DFT results

NbW (Fd-3m), -2% uniaxial strain along [001] by PET-OMat-S (machine-learned potential) => volume 17.0 Å3/atom